We ran r2SCAN on rhodium monoboride (RhB) (P-6m2) and found that its net magnetic moment μ is 0.0 μB per atom.
We ran HSE06 on LaZnAlP2O (R3m) and found that its net magnetic moment μ is 0.0 μB per atom.
We ran r2SCAN on FePtSb5As (C2/m) and found that its formation enthalpy is -0.2 eV per atom.
When Ba2Mg3F10 (C2/m) is calculated with r2SCAN, the net magnetic moment μ is 0.0 μB per atom.